the reaction Ru(C6H6)(chd)* → Ru(cyclo[CCHCHCHCHCH])(chd)* + H* on Ru(0001) precovered with 3.8 NH per nm² (1.59 nm² cell, chd: 1,3-cyclohexadiene) was studied in rev-vdW-DF2, where its dTS(C-H), breaking bond equals 1.54 Å, its abs(ν_imag) at the TS, rigid slab equals 746 cm-1, its Q_ads^TS (Bader, net) equals -0.26 e and its ZPE correction to Ea,fwd equals -0.13 eV.